DFT results

[HSE06] 2H-MoS₂, Ti_Mo (remark: less sure for a partly filled d or f shell; this method missed its lab check): Ec − ε(1−/2−) = 0.53 eV
[ωB97M-V//r2SCAN+rVV10] SiHMe3 adsorbed on hydroxylated wurtzite ZnO(10-10), with 3.0 terminal OH, 3.0 bridging OH and 3.0 H2O per nm², coverage 0.75 per nm², intact (remark: not checked against measurements): adsorption energy, negative when adsorption is favourable = -0.53 eV
[r2SCAN on r2SCAN+rVV10 geometries] amorphous SiOCN with 11% H (modelled as Si40O40N18C10H14), reaction Si-C + HBr → Si-Br + H-C of one molecule with one Si-C bond, at one 1.84 Å bond picked as typical, with the attacked Si bonded to 1 O and 3 C, and the leaving C to 2 H and 2 Si at angles of 105°, 109° and 114° to the bond (remark: not checked against measurements; the glass is a bond-switching model): pre-reaction complex (PRC) formation energy from the free gas molecule and the empty glass host = -0.28 eV
[RPBE] bulk diffusion of Ru in Ir (remark: the same calculation in r2SCAN missed its lab check): excess energy of Ru on a substitutional site over the most favorable Ru configuration there = 0.00 eV
[PBEsol on HSE06 geometries] rutile GeO₂ (space group P4₂/mnm), Zn_Ge, charge 0, spin 1, about Cs symmetry, nucleus: O with 2 Ge at 1.95 to 1.97 Å and 1 Zn at 2.09 Å, with the most spin (remark: another electronic state than HSE06's): isotropic hyperfine parameter a for ¹⁷O = -13.3 MHz, electron–nuclear dipolar coupling constant T for ¹⁷O (A∥ = A_iso + 2T) = -7.77 MHz, oxygen-17 quadrupole coupling constant (QCC) = 4.24 MHz, site spin magnetisation (Voronoi-cell integration) = 0.453 electrons
[optB88-vdW//rev-vdW-DF2] reaction Rh(C2H4)2(Cp)* → Rh(cyclo[CCHCHCHCH])(C2H4)2* + H* on Rh(100) (remark: the same calculation in rev-vdW-DF2 missed its lab check; an adsorbate's ring lies on the surface, and has nearly left its metal; the barrier may be far too high, as the path may not begin at the reactant's lowest pose): Ea from the adsorbed reactant = 0.54 eV
[PBEsol on HSE06 geometries] hafnon (HfSiO₄), Fe_Hf, spin-5/2 center with net charge -1 and nearly D2d geometry: integrated spin density summed over all Fe sites = 4.12 electrons, integrated spin density summed over all Hf sites = 0.02 electrons, integrated spin density summed over all O sites = 0.83 electrons, integrated spin density summed over all Si sites = 0.04 electrons
[r2SCAN+rVV10] Si(100)-p(2×2) + 10.2 S/nm², adsorbed on the bare buckled-dimer surface, in-plane supercell area: 1.18 nm2 (remark: a rebuilt layer, which a real surface needn't reach; this method missed its lab check on level shifts): VBM of the upper half of the slab vs. vacuum = -5.96 eV, E_LUMO − E_vac for the upper half of the slab = -4.77 eV